We ran HSE06+D3 on TiP2O6F2 in P-3m1, trigonal and found that its volume is 12.9 Å³/atom. We ran r2SCAN+rVV10 on MoF5 in C2/c, monoclinic and found that its net moment is 0.17 μB/atom. When CaPt3P in I4mm, tetragonal is calculated with r2SCAN+SOC, the volume is 17.4 Å³/atom. We ran GGA-PBEsol on NbRuGe in P-6m2, hexagonal and found that its lowest optical phonon at the zone centre (negative if imaginary) is 116.4 cm⁻¹, its resistivity from phonons at 300 K (in the basal plane) is 30.39 μΩ cm, its resistivity from phonons at 300 K (along c) is 18.18 μΩ cm, its electron-phonon coupling constant λ is 0.597 and its electrons' mean free path at 300 K is 4.692 nm. We ran GGA-PBEsol on CdAg5 in F-43m and found that its density is 9.835 g/cm³, its mean distance to the nearest neighbour is 2.843 Å, its lattice constant a is 7.607 Å and its mean distance from the Cd site to its 16 nearest neighbours is 3.189 Å. When BaZnO2 in Cmcm, orthorhombic (under biaxial strain of +2% in the (010) plane) is calculated with GGA-PBEsol (remark: without LO-TO splitting), the top optical phonon is 613 cm-1. When K2TeBr4I2 in I4/m, tetragonal is calculated with GGA-PBEsol, the energy of formation is -1.10 eV/atom. When Kr in P63/mmc (at 2 GPa) is calculated with r2SCAN+D3(BJ), the lowest optical phonon at the zone centre (negative if imaginary) is 41.73 cm⁻¹.